Calculations on TlGaF₆ (R-3, No. 148) (+3% biaxial strain in the (0001) plane) with TASK (remark: doubtful) yield a directionally averaged hole effective mass (harmonic mean) of 2.523 m_e.